Computed values

r²SCAN run on CoPd3Ni2Si3 in I-4m2, tetragonal finished: D(E) averaged from about 0.2 eV below to about 0.2 eV above E_F = 0.629 states/eV per atom
RPBE run on FeNiC2O6 in R-3, rhombohedral (remark: not the ground state) finished: D(E) averaged from about 0.2 eV below to about 0.2 eV above E_F = 0.463 states/eV per atom, DOS spin polarization near E_F = -100 %, highest spin moment of any atom = 3.761 μ_B